With PBEsol ΔSCF on r²SCAN+rVV10 geometries, we obtain for a surface Ir atom (bonded to 9 Ir, and to C of the adsorbate; 1.3 Å below the adsorbate-free surface's top heavy atom; one of 3 alike) beside reacted hexafluorobutadiene (split into F (on Ir) and C4F5 (on Ir and O)) on Ir(111) surface with a 1/4 ML (2×2) oxygen overlayer in fcc hollow sites (areal coverage of 0.98 per square nanometer) (remark: its lab check passed, but had no case like this; other products may be lower) a core-level Ir 4f7/2 binding energy (from the Fermi level, calibrated to one measured line) of 60.70 eV and a core-level Ir 4f7/2 binding-energy shift (relative to the substrate's own line) of -0.10 eV.